Computed values

Task: estimate the r2SCAN meta-GGA result for one impact of a neutral 25 eV Ne atom on fluorine-terminated silicon (100) in the 2×1 reconstruction (one F at each end of every dimer) (incidence normal to the surface, impact site 0.1 Å from the uppermost Si atom, passing 0.59 Å from F sitting 1.5 Å above the top and 0.10 Å from Si sitting at the top, target at 0 K, taken at the strongest force on the projectile) (remark: not checked against measurements; one trajectory, not a mean).
Answer: potential energy (relative to the slab at rest and the projectile far away) 10.43 eV